Calculated properties

- monoclinic LaCO in C2/m: r2SCAN+rVV10 largest acousto-optic figure of merit for longitudinal sound 5.52 10⁻¹⁵ s³/kg, largest Brillouin figure n⁷p²/ρv 409.9 10⁻⁹ m² s/kg, change of the mean refractive index with pressure 5.54 10⁻³ per GPa
- tetragonal CuMg₂InS₄ in I4̄2m: r2SCAN+rVV10 largest acousto-optic figure of merit for longitudinal sound 9.80 10⁻¹⁵ s³/kg, largest Brillouin figure n⁷p²/ρv 245.1 10⁻⁹ m² s/kg, change of the mean refractive index with pressure -0.92 10⁻³ per GPa, largest stress-optic coefficient 27.8 per TPa
- K2S5 in P212121: r2SCAN+rVV10 largest acousto-optic figure of merit for longitudinal sound 124.88 10⁻¹⁵ s³/kg, largest Brillouin figure n⁷p²/ρv 2060.8 10⁻⁹ m² s/kg, change of the mean refractive index with pressure 71.47 10⁻³ per GPa, largest stress-optic coefficient 45.2 per TPa
- trigonal calcium magnesium nitride (CaMg₂N₂) in P3̄m1: r2SCAN+rVV10 largest acousto-optic figure of merit for longitudinal sound 5.45 10⁻¹⁵ s³/kg, largest Brillouin figure n⁷p²/ρv 54.0 10⁻⁹ m² s/kg, change of the mean refractive index with pressure -4.27 10⁻³ per GPa, largest stress-optic coefficient 8.40 per TPa
- TlSe-type thallium indium ditelluride: r2SCAN+rVV10 largest acousto-optic figure of merit for longitudinal sound 426.70 10⁻¹⁵ s³/kg, largest Brillouin figure n⁷p²/ρv 4277.1 10⁻⁹ m² s/kg, change of the mean refractive index with pressure 88.46 10⁻³ per GPa, largest stress-optic coefficient 87.75 per TPa
- monoclinic HZO (HfZrO₄) in P2₁/c: r2SCAN+rVV10 largest acousto-optic figure of merit for longitudinal sound 1.03 10⁻¹⁵ s³/kg, largest Brillouin figure n⁷p²/ρv 81.0 10⁻⁹ m² s/kg, change of the mean refractive index with pressure 0.11 10⁻³ per GPa, largest stress-optic coefficient 13.32 per TPa
- tetragonal Hf₂TiO₆ in P4₂/mnm: r2SCAN+rVV10 largest acousto-optic figure of merit for longitudinal sound 1.06 10⁻¹⁵ s³/kg, largest Brillouin figure n⁷p²/ρv 88.4 10⁻⁹ m² s/kg, change of the mean refractive index with pressure -0.27 10⁻³ per GPa, largest stress-optic coefficient 12.68 per TPa
- monoclinic NaLa₂TaO₆ in P2₁/c: r2SCAN+rVV10 largest acousto-optic figure of merit for longitudinal sound 1.31 10⁻¹⁵ s³/kg, largest Brillouin figure n⁷p²/ρv 66.6 10⁻⁹ m² s/kg, change of the mean refractive index with pressure 2.92 10⁻³ per GPa, largest stress-optic coefficient 4.91 per TPa
- orthorhombic indium monosulfide: r2SCAN+rVV10 largest acousto-optic figure of merit for longitudinal sound 398.60 10⁻¹⁵ s³/kg, largest Brillouin figure n⁷p²/ρv 5108 10⁻⁹ m² s/kg, change of the mean refractive index with pressure 88.63 10⁻³ per GPa, largest stress-optic coefficient 41.2 per TPa
- monoclinic Mg₂CdSe₃ in Cc: r2SCAN+rVV10 largest acousto-optic figure of merit for longitudinal sound 1.16 10⁻¹⁵ s³/kg, largest Brillouin figure n⁷p²/ρv 15.5 10⁻⁹ m² s/kg, change of the mean refractive index with pressure -0.18 10⁻³ per GPa, largest stress-optic coefficient 20.03 per TPa
- rhombohedral MgTiN₂ in R3̄m: r2SCAN+rVV10 largest acousto-optic figure of merit for longitudinal sound 1.18 10⁻¹⁵ s³/kg, largest Brillouin figure n⁷p²/ρv 380 10⁻⁹ m² s/kg, change of the mean refractive index with pressure -0.84 10⁻³ per GPa, largest stress-optic coefficient 6.37 per TPa
- tetragonal BeZnSi₂P₄ in I4̄: r2SCAN+rVV10 largest acousto-optic figure of merit for longitudinal sound 5.18 10⁻¹⁵ s³/kg, largest Brillouin figure n⁷p²/ρv 265.2 10⁻⁹ m² s/kg, change of the mean refractive index with pressure 1.07 10⁻³ per GPa, largest stress-optic coefficient 18.8 per TPa
- tetragonal Hf₃GeO₈ in I4̄2m: r²SCAN largest acousto-optic figure of merit for longitudinal sound 0.68 10⁻¹⁵ s³/kg, largest Brillouin figure n⁷p²/ρv 9.0 10⁻⁹ m² s/kg, change of the mean refractive index with pressure -0.16 10⁻³ per GPa, largest stress-optic coefficient 3.99 per TPa
- monoclinic BeSiAsP in Cc: r2SCAN+rVV10 largest acousto-optic figure of merit for longitudinal sound 4.34 10⁻¹⁵ s³/kg, largest Brillouin figure n⁷p²/ρv 175 10⁻⁹ m² s/kg, change of the mean refractive index with pressure -0.55 10⁻³ per GPa, largest stress-optic coefficient 15.69 per TPa
- Be2Si2Sb3P in C2: r2SCAN+rVV10 largest acousto-optic figure of merit for longitudinal sound 18.66 10⁻¹⁵ s³/kg, largest Brillouin figure n⁷p²/ρv 233 10⁻⁹ m² s/kg, change of the mean refractive index with pressure -4.71 10⁻³ per GPa, largest stress-optic coefficient 28.02 per TPa
- zircon thorium germanate: r2SCAN+rVV10 largest acousto-optic figure of merit for longitudinal sound 0.83 10⁻¹⁵ s³/kg, largest Brillouin figure n⁷p²/ρv 44.7 10⁻⁹ m² s/kg, change of the mean refractive index with pressure 0.06 10⁻³ per GPa, largest stress-optic coefficient 18.12 per TPa
- orthorhombic Zn₂NI in Pnma: r2SCAN+rVV10 largest acousto-optic figure of merit for longitudinal sound 6.53 10⁻¹⁵ s³/kg, largest Brillouin figure n⁷p²/ρv 115.1 10⁻⁹ m² s/kg, change of the mean refractive index with pressure 6.47 10⁻³ per GPa, largest stress-optic coefficient 8.20 per TPa
- sphalerite (zinc sulfide): r2SCAN+rVV10 largest acousto-optic figure of merit for longitudinal sound 2.00 10⁻¹⁵ s³/kg, largest Brillouin figure n⁷p²/ρv 75.7 10⁻⁹ m² s/kg, change of the mean refractive index with pressure 0.53 10⁻³ per GPa, largest stress-optic coefficient 18.83 per TPa
- tetragonal BaCu₂O₂ in I4₁/amd: r2SCAN+rVV10 largest acousto-optic figure of merit for longitudinal sound 13.66 10⁻¹⁵ s³/kg, largest Brillouin figure n⁷p²/ρv 443 10⁻⁹ m² s/kg, change of the mean refractive index with pressure 9.26 10⁻³ per GPa, largest stress-optic coefficient 12.9 per TPa
- monoclinic Cu₂MgSiSe₃S in Cm: r2SCAN+rVV10 largest acousto-optic figure of merit for longitudinal sound 6.90 10⁻¹⁵ s³/kg, largest Brillouin figure n⁷p²/ρv 203.9 10⁻⁹ m² s/kg, change of the mean refractive index with pressure -0.60 10⁻³ per GPa, largest stress-optic coefficient 34.58 per TPa
- tetragonal lanthanum arsenate (LaAsO₄) in I4₁/amd: r2SCAN+rVV10 largest acousto-optic figure of merit for longitudinal sound 2.80 10⁻¹⁵ s³/kg, largest Brillouin figure n⁷p²/ρv 129 10⁻⁹ m² s/kg, change of the mean refractive index with pressure 1.97 10⁻³ per GPa, largest stress-optic coefficient 37.95 per TPa
- NaInGe₂O₆ pyroxene: r2SCAN+rVV10 largest acousto-optic figure of merit for longitudinal sound 1.14 10⁻¹⁵ s³/kg, largest Brillouin figure n⁷p²/ρv 48.3 10⁻⁹ m² s/kg, change of the mean refractive index with pressure 2.15 10⁻³ per GPa, largest stress-optic coefficient 6.49 per TPa
- triclinic AgZn₃GaS₅ in P1: r2SCAN+rVV10 largest acousto-optic figure of merit for longitudinal sound 2.37 10⁻¹⁵ s³/kg, largest Brillouin figure n⁷p²/ρv 138.2 10⁻⁹ m² s/kg, change of the mean refractive index with pressure 1.78 10⁻³ per GPa, largest stress-optic coefficient 20 per TPa
- foordite tin niobate: r2SCAN+rVV10 largest acousto-optic figure of merit for longitudinal sound 9.43 10⁻¹⁵ s³/kg, largest Brillouin figure n⁷p²/ρv 781 10⁻⁹ m² s/kg, change of the mean refractive index with pressure 9.42 10⁻³ per GPa, largest stress-optic coefficient 13.6 per TPa
- CdZn2Se3 in Cc: r2SCAN+rVV10 largest acousto-optic figure of merit for longitudinal sound 8.65 10⁻¹⁵ s³/kg, largest Brillouin figure n⁷p²/ρv 22.1 10⁻⁹ m² s/kg, change of the mean refractive index with pressure -3.83 10⁻³ per GPa, largest stress-optic coefficient 26.2 per TPa
- triclinic silver ditungstate (Ag₂W₂O₇) in P1̄: r2SCAN+rVV10 largest acousto-optic figure of merit for longitudinal sound 61.27 10⁻¹⁵ s³/kg, largest Brillouin figure n⁷p²/ρv 1309 10⁻⁹ m² s/kg, change of the mean refractive index with pressure 22.20 10⁻³ per GPa, largest stress-optic coefficient 23.49 per TPa
- orthorhombic SrCu₂GeSe₄ in Ama2: r2SCAN+rVV10 largest acousto-optic figure of merit for longitudinal sound 36.39 10⁻¹⁵ s³/kg, largest Brillouin figure n⁷p²/ρv 1506.7 10⁻⁹ m² s/kg, change of the mean refractive index with pressure 8.26 10⁻³ per GPa, largest stress-optic coefficient 28.8 per TPa
- Tl6WO12 in R-3: r2SCAN+rVV10 largest acousto-optic figure of merit for longitudinal sound 26.20 10⁻¹⁵ s³/kg, largest Brillouin figure n⁷p²/ρv 1313.4 10⁻⁹ m² s/kg, change of the mean refractive index with pressure -13.07 10⁻³ per GPa, largest stress-optic coefficient 10.9 per TPa
- monoclinic strontium aluminosilicate (SrAl₂Si₂O₈) in C2/c: r2SCAN+rVV10 largest acousto-optic figure of merit for longitudinal sound 0.59 10⁻¹⁵ s³/kg, largest Brillouin figure n⁷p²/ρv 42.6 10⁻⁹ m² s/kg, change of the mean refractive index with pressure 2.69 10⁻³ per GPa
- weberite-type Y₃TaO₇ in C222₁: r2SCAN+rVV10 largest acousto-optic figure of merit for longitudinal sound 1.60 10⁻¹⁵ s³/kg, largest Brillouin figure n⁷p²/ρv 93.0 10⁻⁹ m² s/kg, change of the mean refractive index with pressure 2.61 10⁻³ per GPa, largest stress-optic coefficient 4.77 per TPa
- KCuS in Pnma: r2SCAN+rVV10 largest acousto-optic figure of merit for longitudinal sound 135.88 10⁻¹⁵ s³/kg, largest Brillouin figure n⁷p²/ρv 1540 10⁻⁹ m² s/kg, change of the mean refractive index with pressure 35.52 10⁻³ per GPa, largest stress-optic coefficient 78.8 per TPa
- cubic AgIn₅S₈ in F4̄3m: r2SCAN+rVV10 largest acousto-optic figure of merit for longitudinal sound 10.24 10⁻¹⁵ s³/kg, largest Brillouin figure n⁷p²/ρv 102 10⁻⁹ m² s/kg, change of the mean refractive index with pressure -8.32 10⁻³ per GPa, largest stress-optic coefficient 25.1 per TPa